crystal & case & theory & remark & hole mass (harmonic mean over directions) [m_e] \\
\hline
monoclinic NbAlO4 & strained +4.5% in shear between [100] and [010] & GGA-PBEsol & doubtful & 2.842 \\